Simulation summary

We ran r2SCAN on Fe3PtN in Pm-3m and found that its total magnetic moment per atom is 1.7 μB per atom. Measurements on Fe3PtN (Pm-3m) find a saturation moment per atom of 1.58 μB (fcc).